First-principles data

formula  space group  system  functional  result
Cr1 N4 V2 W1  P-6m2  +3% uniaxial deformation along [0001]  LDA  average DOS within approximately ±0.2 eV of the Fermi level 0.525 states/eV per atom; E_strain 19.64 meV per atom; tension-positive uniaxial stress 23.91 GPa
Ir2 Ta3 V1  Fmm2  -  PBEsol  average DOS within approximately ±0.2 eV of the Fermi level 0.899 states/eV per atom
NiRuCu3  Imm2  +2.25% shear strain between [010] and [100]  HSE06  average DOS within approximately ±0.2 eV of the Fermi level 0.547 states/eV per atom; E_strain 1.946 meV per atom; τ 2.423 GPa
Nb2 Pd1 Se6  C2/m  (100)-plane biaxial strain: -1.5%  LDA  average DOS within approximately ±0.2 eV of the Fermi level 0.216 states/eV per atom
Cd1 Co1 Ga2 Sr1  P4/mmm  -  LDA  average DOS within approximately ±0.2 eV of the Fermi level 0.670 states/eV per atom
Ag2 Sn3 Sr1  P6/mmm  -  WC  average DOS within approximately ±0.2 eV of the Fermi level 0.360 states/eV per atom
Mo4 Ta1 Zr1  Cmmm  -  HSE06  average DOS within approximately ±0.2 eV of the Fermi level 0.430 states/eV per atom
Ag2 Cu2 In1 Mg1 Sc2  P-4m2  -  LDA  average DOS within approximately ±0.2 eV of the Fermi level 0.537 states/eV per atom
CaYLi2Ga2  P-3m1  -  r2SCAN  average DOS within approximately ±0.2 eV of the Fermi level 0.615 states/eV per atom
Ba2 Nb1 O6 Ti1  P4/mmm  -  PBEsol  average DOS within approximately ±0.2 eV of the Fermi level 0.205 states/eV per atom
Ni1 Ta2  I4/mmm  -  HSE06  average DOS within approximately ±0.2 eV of the Fermi level 0.691 states/eV per atom; mean Fermi velocity ⟨v_F⟩ 5.858 10⁵ m/s
Ba1 Cu4 P2  R-3m  (0001)-plane biaxial strain: -1%  HSE06  average DOS within approximately ±0.2 eV of the Fermi level 0.151 states/eV per atom